Task: estimate the r²SCAN+rVV10 result for Mn3RuGaSb5 (C2/m).
Answer: formation enthalpy -0.15 eV atom⁻¹

Task: estimate the DFT (r2SCAN) result for the (022̄1) face of Rb₈C₂I₃Br₃ (R3̄m).
Answer: surface energy σ 0.17 J/m^2